PBEsol+D3(BJ) run on InGa5Se3S3, sheet (remark: doubtful) finished: ionization potential = 5.95 eV